Relaxed structures from a DFT study of Fe on In's site near the interface of amorphous HfO2 on amorphous In3GaZn2O8

They can include metastable forms and reference structures, such as a clean host or a free molecule. Learned potentials proposed many of the starting structures, and made any amorphous part.

A periodic cell (FeGa10Hf40In29O160Zn20, charge +1, net moment 2 μB), relaxed in r2SCAN:
260
Lattice="11 0 0 0 11 0 0 0 26.6804" pbc="T T T"
In 1.694 9.104 0.173
O 4.146 5.646 0.343
O 4.728 0.115 0.632
Fe 9.694 1.486 0.655
O 3.479 8.231 0.728
Ga 0.479 3.829 0.808
O 10.29 5.239 0.832
O 0.557 7.452 0.957
Zn 4.904 1.942 1.193
O 0.354 2.03 1.333
O 6.923 5.287 1.419
Zn 6.891 7.328 1.4
O 7.374 9.785 1.357
O 8.843 7.358 1.553
In 9.539 9.396 1.729
O 0.683 9.954 1.847
In 4.887 9.497 1.915
In 1.784 0.78 2.115
In 3.713 6.511 2.123
Zn 7.237 0.526 2.202
O 9.309 0.475 2.214
O 1.337 4.476 2.4
In 8.79 5.245 2.365
Ga 0.668 6.27 2.362
O 3.412 2.088 2.505
O 6.42 2.315 2.497
Zn 5.849 4.129 2.494
O 5.409 7.593 2.771
O 9.263 3.266 2.89
O 3.074 10.267 2.999
O 2.081 7.08 3.257
Zn 2.983 3.665 3.532
O 4.474 4.977 3.478
O 5.8 10.717 3.475
O 10.409 6.027 3.678
In 1.496 9.021 3.677
Zn 4.201 0.736 3.835
Zn 7.798 2.512 3.942
O 10.196 9.17 3.852
O 0.717 1.463 4.076
In 0 3.673 4.073
O 7.815 5.658 4.253
In 10.032 0.252 4.402
In 5.769 6.603 4.707
In 9.19 7.466 4.692
O 8.072 0.719 4.826
O 7.239 8.141 4.895
O 1.871 3.783 5.124
In 6.64 10.015 5.288
O 3.539 1.424 5.442
O 7.082 3.125 5.668
O 9.808 3.805 5.731
O 3.853 6.935 5.675
O 1.814 9.122 5.702
Ga 8.07 4.711 5.896
In 1.576 1.555 6.139
In 2.658 5.322 6.348
O 4.717 9.785 6.272
O 10.794 0.227 6.405
O 6.284 5.513 6.402
Ga 3.371 8.504 6.522
O 9.876 8.062 6.551
Ga 4.236 0.479 6.886
In 7.67 1.471 6.915
Zn 5.515 3.605 6.922
Zn 0.325 9.309 6.92
O 7.485 10.412 7.156
O 5.591 1.598 7.39
O 8.777 5.431 7.486
O 1.017 5.666 7.501
O 3.838 4.234 7.588
In 10.579 4.115 7.721
O 2.701 0.424 7.853
O 0.872 2.405 7.948
Ga 9.145 7.176 7.949
O 9.094 2.375 8.073
Zn 6.427 6.088 8.213
O 2.909 8.16 8.275
In 10.408 0.684 8.51
O 7.528 7.651 8.749
O 6.361 4.104 8.823
O 0.519 9.838 8.809
Zn 1.49 6.832 9.008
In 7.047 9.768 9.08
Zn 2.181 2.012 9.343
O 10.411 7.095 9.292
Zn 5.437 1.357 9.404
In 2.665 9.887 9.476
In 4.357 4.507 9.632
O 4.963 10.429 9.574
O 7.301 1.198 9.691
O 9.091 10.08 9.699
In 8.041 3.378 9.756
O 10.056 4.302 9.812
O 4.026 2.482 9.912
O 5.317 6.462 9.853
Ga 10.531 8.871 10.238
O 2.678 5.726 10.251
O 10.47 1.258 10.491
O 2.341 0.513 10.727
O 1.346 8.107 10.687
Ga 9.811 5.972 10.789
In 7.042 7.14 11.021
In 3.807 7.269 11.1
In 8.578 0.589 11.227
O 1.69 3.017 11.202
O 8.02 5.314 11.17
O 6.658 9.167 11.153
O 9.177 7.722 11.347
In 10.639 3.08 11.586
O 3.554 9.214 11.617
Ga 5.159 10.183 11.557
Zn 0.79 0.43 11.823
O 8.527 2.723 11.754
In 3.588 1.957 11.948
O 4.095 4.133 12.077
In 2.063 4.851 12.112
O 10.828 9.75 12.077
O 5.457 0.925 12.245
O 10.899 5.296 12.174
O 5.426 6.83 12.563
In 1.385 8.414 12.781
Zn 8.074 4.251 12.88
O 8.102 10.749 13.028
O 10.852 1.542 13.144
In 9.164 8.847 13.118
O 2.616 6.651 13.2
Ga 5.032 5.155 13.252
O 2.646 1.026 13.595
O 5.232 9.887 13.7
O 6.426 4.119 13.786
O 10.75 7.56 13.874
O 1.253 3.975 13.962
Zn 5.894 8.087 14.042
O 7.751 7.75 14.084
Hf 6.399 0.429 14.22
O 9.226 4.635 14.386
Hf 0 5.64 14.364
Zn 3.413 10.401 14.383
Zn 9.808 0.74 14.657
Hf 1.204 2.072 14.68
O 2.26 8.81 14.708
O 4.351 5.321 14.991
O 5.219 1.941 15.08
Hf 3.181 7.012 15.332
O 8.131 0.376 15.399
O 0.537 10.998 15.393
Zn 8.295 6.737 15.564
O 10.433 2.44 15.65
Hf 5.842 3.899 15.749
O 4.915 8.02 15.724
O 1.513 5.96 15.825
O 2.487 2.375 16.235
O 5.888 10.779 16.214
O 7.51 2.782 16.333
O 10.013 5.97 16.25
Hf 9.254 3.883 16.388
O 6.995 5.433 16.37
O 3.18 10.694 16.377
Hf 1.368 9.76 16.666
Hf 4.378 1.234 16.835
O 7.65 7.937 17.068
Hf 7.841 0.895 17.305
O 2.553 7.825 17.316
O 10.847 8.275 17.332
Hf 5.858 8.966 17.292
O 4.692 3.421 17.357
O 0.153 4.105 17.569
Hf 0.632 6.384 17.636
O 9.572 10.669 17.65
Hf 2.017 3.279 17.926
O 8.65 4.625 18.192
O 5.969 1.292 18.306
O 9.23 2.035 18.296
Hf 7.092 5.993 18.348
Hf 9.095 8.801 18.31
O 5.312 7.307 18.402
O 7.296 10.064 18.512
O 1.387 10.607 18.521
O 3.385 1.859 18.698
O 2.201 5.168 18.704
O 4.649 9.788 18.8
O 0.879 2.088 19.082
Hf 3.522 8.052 19.2
Hf 10.509 0.507 19.29
Hf 5.215 2.985 19.433
Hf 10.069 3.633 19.41
O 6.077 4.746 19.42
O 10.679 5.836 19.497
O 8.356 7.168 19.474
O 1.467 7.688 19.741
O 10.139 9.391 19.928
Hf 2.602 0.564 20.104
Hf 6.209 10.98 20.154
O 6.79 2.234 20.51
Hf 1.523 5.737 20.615
O 3.669 6.602 20.609
O 9.89 1.921 20.727
O 8.699 4.439 20.695
O 4.537 1.028 20.794
O 2.949 9.579 20.781
O 0.731 0.094 21.028
O 0.51 3.965 21.022
O 4.269 3.677 21.128
Hf 9.288 6.306 21.121
O 7.956 10.824 21.057
Hf 0.735 9.008 21.204
O 2.3 1.894 21.696
O 5.808 9.578 21.698
Hf 7.477 3.419 21.94
O 0.1 6.937 21.88
Hf 0.344 2.122 22.102
O 7.982 7.543 22.068
Hf 4.377 5.497 22.185
O 6.381 5.105 22.413
O 2.269 5.604 22.495
Hf 7.898 9.505 22.497
Hf 4.083 2.179 22.683
Hf 3.998 9.199 22.675
O 10.045 9.32 22.703
O 1.966 8.556 22.859
O 8.848 5.303 23.009
O 4.025 0.13 23.246
O 6.148 2.244 23.193
O 8.839 2.554 23.233
O 4.746 7.319 23.246
O 4.025 4.063 23.634
O 0.52 0.612 23.755
O 0.367 3.198 23.838
Hf 7.231 6.499 23.782
Hf 1.318 6.829 23.773
O 8.444 10.801 24.195
O 7.113 8.536 24.257
Hf 9.621 4.196 24.525
Hf 10.392 10.105 24.508
Hf 7.481 1.694 24.614
O 3.121 1.973 24.708
O 10.918 5.828 24.861
O 3.821 9.2 24.865
O 2.765 6.271 25.021
O 6.087 0.235 25.145
O 5.742 5.829 25.061
O 0.507 8.426 25.167
Hf 4.008 0.179 25.345
O 7.804 3.564 25.286
Hf 1.021 1.812 25.355
O 8.421 6.175 25.417
Hf 3.611 4.219 25.586
Hf 4.445 7.321 25.575
Hf 7.254 9.738 25.939
O 10.248 2.863 26.097
O 9.239 9.037 26.137
O 10.59 0.405 26.156
O 1.857 3.577 26.301
Zn 6.578 4.58 26.331
Hf 10.02 7.033 26.297
O 2.16 0.168 26.361
O 5.101 3.163 26.427
O 8.125 1.128 26.643
O 5.985 8.266 26.623

A periodic cell (FeGa10Hf40In29O160Zn20, charge +2, net moment 5 μB), relaxed in r2SCAN:
260
Lattice="11 0 0 0 11 0 0 0 26.6804" pbc="T T T"
In 1.678 9.13 0.177
O 4.132 5.649 0.35
O 4.833 0.093 0.615
Fe 9.696 1.448 0.642
O 3.458 8.229 0.729
Ga 0.479 3.822 0.813
O 10.323 5.258 0.86
O 0.523 7.499 0.973
Zn 4.919 1.928 1.187
O 0.353 2.014 1.314
O 6.919 5.276 1.417
Zn 6.886 7.321 1.395
O 7.421 9.768 1.38
O 8.835 7.345 1.55
In 9.547 9.382 1.74
In 4.87 9.482 1.917
O 0.67 9.975 1.864
In 1.797 0.784 2.109
In 3.705 6.503 2.135
Zn 7.217 0.502 2.227
O 9.293 0.518 2.21
Ga 0.652 6.268 2.343
O 1.345 4.47 2.403
In 8.785 5.252 2.369
O 3.428 2.081 2.499
O 6.43 2.307 2.494
Zn 5.845 4.12 2.494
O 5.406 7.585 2.773
O 9.272 3.294 2.921
O 3.076 10.262 2.992
O 2.066 7.076 3.249
Zn 2.982 3.659 3.523
O 4.475 4.969 3.483
O 5.795 10.697 3.483
O 10.413 6.034 3.685
In 1.495 9.018 3.677
Zn 4.206 0.731 3.831
Zn 7.806 2.515 3.935
O 10.185 9.182 3.857
O 0.72 1.471 4.071
In 0.002 3.701 4.085
O 7.818 5.66 4.262
In 10.04 0.265 4.405
In 5.774 6.595 4.707
In 9.192 7.467 4.699
O 8.075 0.715 4.82
O 7.24 8.132 4.914
O 1.878 3.773 5.128
In 6.646 10.007 5.295
O 3.542 1.421 5.436
O 7.091 3.122 5.668
O 9.815 3.805 5.75
O 3.858 6.927 5.676
O 1.824 9.115 5.704
Ga 8.077 4.708 5.899
In 1.58 1.575 6.128
In 2.669 5.313 6.345
O 4.725 9.778 6.283
O 10.809 0.229 6.406
O 6.285 5.501 6.404
Ga 3.38 8.494 6.525
O 9.887 8.059 6.558
Ga 4.241 0.477 6.872
In 7.685 1.468 6.903
Zn 5.522 3.599 6.914
Zn 0.334 9.309 6.915
O 7.503 10.41 7.157
O 5.603 1.589 7.382
O 8.774 5.429 7.499
O 1.03 5.654 7.505
O 3.842 4.216 7.588
In 10.585 4.113 7.727
O 2.72 0.432 7.862
O 0.879 2.401 7.954
Ga 9.161 7.17 7.954
O 9.099 2.364 8.085
Zn 6.454 6.082 8.206
O 2.931 8.149 8.289
In 10.423 0.681 8.504
O 6.371 4.098 8.829
O 7.545 7.646 8.764
O 0.539 9.832 8.813
Zn 1.5 6.819 9.003
In 7.066 9.761 9.077
Zn 2.208 2.008 9.327
O 10.43 7.082 9.296
Zn 5.446 1.342 9.381
In 2.687 9.893 9.464
In 4.372 4.505 9.621
O 4.982 10.411 9.589
O 7.305 1.181 9.698
O 9.111 10.069 9.7
In 8.043 3.362 9.76
O 10.057 4.297 9.818
O 5.332 6.463 9.841
O 4.047 2.478 9.908
Ga 10.55 8.858 10.228
O 2.691 5.711 10.262
O 10.48 1.246 10.493
O 2.364 0.509 10.73
O 1.369 8.093 10.693
Ga 9.821 5.959 10.8
In 7.048 7.134 11.018
In 3.808 7.288 11.046
In 8.58 0.566 11.22
O 1.709 3.001 11.218
O 8.031 5.307 11.205
O 6.708 9.18 11.18
O 9.194 7.709 11.337
In 10.651 3.076 11.568
O 3.578 9.211 11.639
Ga 5.186 10.175 11.561
Zn 0.792 0.408 11.781
O 8.54 2.701 11.756
In 3.622 1.952 11.929
O 4.11 4.119 12.098
In 2.081 4.837 12.125
O 10.842 9.735 12.092
O 10.909 5.269 12.19
O 5.489 0.923 12.255
O 5.407 6.837 12.547
In 1.371 8.373 12.785
Zn 8.088 4.216 12.895
O 10.873 1.54 13.139
In 9.166 8.808 13.104
O 8.197 10.77 13.076
Ga 5.045 5.166 13.249
O 2.581 6.626 13.249
O 2.704 1 13.591
O 5.266 9.889 13.703
O 6.444 4.147 13.811
O 10.732 7.508 13.878
O 1.273 3.928 13.982
Zn 5.881 8.073 14.038
O 7.739 7.726 14.069
Hf 6.39 0.459 14.231
O 9.3 4.452 14.409
Hf 0.013 5.587 14.386
Zn 3.453 10.342 14.385
Zn 9.751 0.665 14.51
Hf 1.285 1.996 14.626
O 2.218 8.822 14.714
O 4.363 5.346 14.998
O 5.205 1.966 15.085
Hf 3.156 7.011 15.335
O 0.497 0.081 15.42
O 8.111 0.434 15.411
O 10.345 2.463 15.56
Zn 8.301 6.81 15.594
O 4.882 8.044 15.714
Hf 5.816 3.918 15.761
O 1.501 5.944 15.851
O 2.454 2.363 16.234
O 9.973 5.976 16.237
O 5.865 10.799 16.209
O 7.451 2.796 16.38
O 7.071 5.403 16.377
O 3.161 10.703 16.356
Hf 9.155 3.94 16.49
Hf 1.353 9.77 16.667
Hf 4.357 1.244 16.842
O 7.613 7.958 17.074
Hf 7.819 0.919 17.312
O 2.513 7.854 17.312
O 10.813 8.298 17.321
Hf 5.817 8.993 17.292
O 4.636 3.45 17.354
O 0.132 4.103 17.536
Hf 0.615 6.414 17.652
O 9.539 10.697 17.662
Hf 2.02 3.308 17.915
O 9.28 2.111 18.176
O 5.943 1.308 18.302
O 8.634 4.682 18.262
Hf 9.065 8.828 18.326
Hf 7.056 6.042 18.359
O 5.282 7.323 18.394
O 7.266 10.079 18.513
O 1.383 10.625 18.5
O 3.374 1.87 18.694
O 2.179 5.195 18.699
O 4.611 9.808 18.784
O 0.886 2.115 19.068
Hf 3.488 8.069 19.213
Hf 10.527 0.524 19.267
Hf 5.197 3.001 19.437
Hf 10.091 3.655 19.429
O 6.059 4.764 19.406
O 10.671 5.835 19.494
O 8.338 7.192 19.482
O 1.44 7.697 19.729
O 10.137 9.419 19.909
Hf 2.603 0.579 20.112
Hf 6.197 10.992 20.166
O 6.787 2.252 20.487
Hf 1.515 5.749 20.627
O 3.647 6.618 20.617
O 9.885 1.923 20.68
O 8.714 4.436 20.721
O 4.527 1.047 20.796
O 2.934 9.588 20.775
O 0.724 0.107 21.008
O 0.51 3.967 21.027
O 4.262 3.69 21.132
Hf 9.271 6.313 21.14
O 7.94 10.838 21.062
Hf 0.71 9.02 21.214
O 2.285 1.904 21.699
O 5.792 9.582 21.688
Hf 7.453 3.434 21.937
O 0.092 6.931 21.874
Hf 0.322 2.113 22.105
O 7.96 7.546 22.07
Hf 4.366 5.508 22.201
O 6.37 5.121 22.417
O 2.259 5.603 22.502
Hf 7.888 9.507 22.498
Hf 4.069 2.185 22.692
Hf 3.986 9.201 22.681
O 10.045 9.311 22.66
O 1.956 8.556 22.851
O 8.838 5.323 23.02
O 4.015 0.133 23.243
O 6.14 2.244 23.172
O 8.84 2.563 23.201
O 4.741 7.328 23.252
O 4.021 4.067 23.643
O 0.528 0.611 23.723
O 0.349 3.184 23.848
Hf 7.221 6.512 23.801
Hf 1.312 6.83 23.786
O 8.461 10.8 24.166
O 7.121 8.546 24.27
Hf 9.61 4.196 24.522
Hf 10.397 10.093 24.491
Hf 7.487 1.679 24.581
O 3.109 1.962 24.701
O 10.909 5.825 24.864
O 3.81 9.206 24.868
O 2.761 6.275 25.024
O 6.093 0.229 25.091
O 5.735 5.838 25.075
O 0.512 8.419 25.162
Hf 4.028 0.178 25.346
O 7.792 3.545 25.27
Hf 1.028 1.791 25.35
O 8.412 6.158 25.434
Hf 3.601 4.224 25.598
Hf 4.435 7.329 25.593
Hf 7.258 9.761 25.962
O 10.672 0.334 26.109
O 10.22 2.881 26.123
O 9.235 9.032 26.124
O 1.847 3.566 26.295
Zn 6.577 4.569 26.326
Hf 10.011 7.037 26.298
O 2.223 0.194 26.428
O 5.088 3.161 26.428
O 8.127 1.055 26.593
O 5.975 8.291 26.638

A periodic cell (FeGa10Hf40In29O160Zn20, charge +2, net moment 3 μB), relaxed in r2SCAN:
260
Lattice="11 0 0 0 11 0 0 0 26.6804" pbc="T T T"
In 1.751 9.112 0.208
O 4.172 5.665 0.355
O 4.923 0.057 0.6
Fe 9.742 1.469 0.682
Ga 0.535 3.829 0.811
O 10.329 5.226 0.832
O 3.527 8.224 0.767
O 0.586 7.46 0.988
Zn 4.96 1.898 1.168
O 0.366 2.056 1.411
O 6.955 5.271 1.412
Zn 6.925 7.318 1.385
O 7.456 9.745 1.412
O 8.879 7.335 1.573
In 9.602 9.371 1.767
O 0.726 9.95 1.888
In 4.911 9.484 1.953
In 1.839 0.775 2.08
O 9.339 0.502 2.225
In 3.748 6.5 2.152
Zn 7.262 0.487 2.252
O 1.396 4.492 2.394
In 8.824 5.239 2.368
Ga 0.717 6.281 2.391
O 3.466 2.076 2.483
O 6.456 2.289 2.492
Zn 5.88 4.106 2.479
O 5.457 7.579 2.778
O 9.292 3.28 2.923
O 3.119 10.27 3.014
O 2.127 7.091 3.292
Zn 3.02 3.649 3.518
O 4.516 4.96 3.482
O 5.831 10.695 3.507
O 10.452 6.016 3.693
In 1.556 9.032 3.735
Zn 4.249 0.753 3.83
Zn 7.831 2.498 3.933
O 10.239 9.17 3.881
O 0.759 1.453 4.098
In 0.032 3.668 4.078
O 7.853 5.656 4.253
In 10.077 0.254 4.429
In 5.806 6.583 4.711
In 9.225 7.45 4.701
O 8.107 0.697 4.817
O 7.272 8.116 4.935
O 1.907 3.771 5.114
In 6.679 9.991 5.315
O 3.584 1.433 5.437
O 7.113 3.101 5.655
O 9.838 3.792 5.744
O 3.903 6.912 5.732
O 1.877 9.074 5.774
Ga 8.1 4.688 5.88
In 1.616 1.577 6.144
O 4.759 9.764 6.317
O 10.838 0.215 6.429
In 2.689 5.294 6.353
O 6.304 5.461 6.384
O 9.911 8.06 6.555
Ga 3.438 8.468 6.601
Ga 4.274 0.477 6.868
In 7.709 1.463 6.9
Zn 5.535 3.578 6.904
Zn 0.349 9.304 6.932
O 7.542 10.407 7.165
O 5.633 1.579 7.391
O 8.779 5.438 7.476
O 1.032 5.653 7.484
O 3.853 4.184 7.587
In 10.579 4.11 7.731
O 2.731 0.447 7.826
Ga 9.156 7.184 7.942
O 0.887 2.412 7.95
O 9.112 2.356 8.088
Zn 6.523 6.044 8.18
O 3.023 8.138 8.407
In 10.433 0.672 8.52
O 7.549 7.656 8.748
O 6.397 4.061 8.817
O 0.571 9.815 8.834
Zn 1.438 6.774 9.015
In 7.086 9.77 9.087
O 10.412 7.076 9.289
Zn 5.467 1.348 9.397
Zn 2.176 2.089 9.363
In 2.693 9.99 9.435
In 4.406 4.479 9.622
O 4.98 10.42 9.573
O 7.323 1.153 9.716
O 9.136 10.069 9.702
In 8.057 3.34 9.777
O 10.05 4.296 9.819
O 5.377 6.426 9.768
O 4.051 2.466 9.907
O 2.712 5.693 10.214
Ga 10.553 8.842 10.245
O 10.488 1.264 10.498
O 2.341 0.553 10.727
In 3.795 7.406 10.68
O 1.337 7.993 10.717
Ga 9.8 5.955 10.803
In 7.022 7.123 11.038
In 8.61 0.564 11.244
O 1.697 3.037 11.188
O 8.01 5.302 11.203
O 6.678 9.168 11.162
O 9.173 7.706 11.329
In 10.652 3.087 11.614
O 3.546 9.21 11.573
Ga 5.164 10.175 11.56
Zn 0.786 0.396 11.798
O 8.537 2.701 11.775
In 3.608 1.972 11.938
O 4.094 4.119 12.085
In 2.079 4.87 12.09
O 10.842 9.714 12.072
O 5.473 0.931 12.238
O 10.894 5.274 12.182
O 5.275 6.859 12.461
In 1.351 8.334 12.787
Zn 8.095 4.232 12.912
O 10.835 1.511 13.137
In 9.14 8.793 13.106
O 8.182 10.745 13.081
Ga 5.02 5.196 13.22
O 2.277 6.502 13.439
O 2.663 0.992 13.559
O 5.229 9.892 13.667
O 6.428 4.185 13.785
O 1.235 3.875 13.943
O 10.677 7.534 13.917
O 7.676 7.677 14.004
Zn 5.817 8.056 13.957
Hf 6.356 0.47 14.218
O 9.326 4.474 14.404
Hf 0.076 5.611 14.39
Zn 3.417 10.341 14.355
Zn 9.72 0.648 14.536
Hf 1.252 1.976 14.626
O 2.213 8.808 14.693
O 4.343 5.361 14.975
O 5.186 1.978 15.067
O 0.441 0.048 15.414
O 8.059 0.479 15.408
Hf 3.094 6.991 15.376
Zn 8.303 6.812 15.549
O 10.319 2.467 15.556
Hf 5.797 3.935 15.739
O 4.853 8.024 15.657
O 1.504 5.847 15.944
O 2.422 2.386 16.219
O 9.979 6 16.235
O 5.823 10.809 16.175
O 3.091 10.756 16.292
O 7.432 2.827 16.392
O 7.05 5.427 16.356
Hf 9.154 3.967 16.478
Hf 1.346 9.768 16.671
Hf 4.316 1.257 16.836
O 7.596 7.975 17.031
Hf 5.764 8.975 17.191
Hf 7.754 0.948 17.318
O 4.625 3.445 17.318
O 2.459 7.87 17.297
O 10.769 8.33 17.367
O 0.082 4.091 17.558
Hf 0.62 6.471 17.685
O 9.443 10.712 17.665
Hf 1.98 3.342 17.893
O 9.258 2.122 18.167
O 5.894 1.298 18.312
O 8.597 4.695 18.258
Hf 7.036 6.063 18.333
Hf 9 8.838 18.327
O 5.272 7.402 18.411
O 4.463 9.91 18.543
O 7.187 10.052 18.522
O 1.274 10.684 18.476
O 3.333 1.918 18.679
O 2.152 5.181 18.734
O 0.872 2.154 19.121
Hf 10.467 0.572 19.221
O 5.951 4.841 19.334
Hf 5.198 3.028 19.428
Hf 10.041 3.674 19.429
Hf 3.578 8.156 19.38
O 10.661 5.853 19.5
O 8.322 7.202 19.478
O 1.453 7.707 19.724
O 9.993 9.49 19.978
Hf 5.864 10.725 20.039
Hf 2.469 0.697 20.098
O 6.792 2.429 20.468
Hf 1.504 5.758 20.641
O 9.783 1.935 20.67
O 8.682 4.482 20.718
O 3.593 6.581 20.666
O 2.686 9.714 20.736
O 4.467 1.033 20.753
O 5.056 9.056 20.94
O 0.6 0.186 21.008
O 0.44 3.976 21.064
Hf 9.272 6.323 21.121
O 4.258 3.677 21.151
Hf 0.684 9.065 21.161
O 7.302 10.656 21.394
O 2.249 1.916 21.759
O 0.084 6.95 21.874
Hf 7.465 3.453 21.963
Hf 0.247 2.135 22.109
O 7.978 7.549 22.084
Hf 4.358 5.478 22.224
O 6.369 5.146 22.417
O 2.237 5.574 22.53
Hf 3.874 9.136 22.614
Hf 8.149 9.463 22.626
Hf 4.096 2.143 22.673
O 10.167 9.336 22.73
O 1.929 8.548 22.82
O 8.839 5.307 23.045
O 4.177 0.039 23.19
O 6.172 2.267 23.206
O 8.914 2.536 23.204
O 4.729 7.346 23.283
O 0.572 0.611 23.749
O 4.02 4.029 23.654
Hf 7.239 6.506 23.808
Hf 1.317 6.816 23.793
O 0.387 3.186 23.873
O 7.208 8.581 24.246
O 8.584 10.805 24.253
Hf 9.653 4.179 24.53
Hf 7.54 1.667 24.578
Hf 10.509 10.109 24.603
O 3.155 1.865 24.655
O 10.922 5.824 24.869
O 3.738 9.183 24.906
O 2.776 6.269 25.035
O 6.159 0.209 25.084
O 5.739 5.815 25.06
O 0.576 8.406 25.203
Hf 4.094 0.122 25.327
Hf 1.103 1.787 25.337
O 7.84 3.53 25.278
O 8.42 6.191 25.451
Hf 3.656 4.244 25.61
Hf 4.45 7.332 25.597
Hf 7.318 9.774 26.002
O 10.278 2.854 26.137
O 10.781 0.339 26.184
O 9.298 9.033 26.177
O 1.918 3.54 26.305
Zn 6.623 4.571 26.319
Hf 10.044 7.017 26.331
O 5.125 3.165 26.438
O 2.307 0.203 26.48
O 8.182 1.05 26.613
O 6.043 8.271 26.587
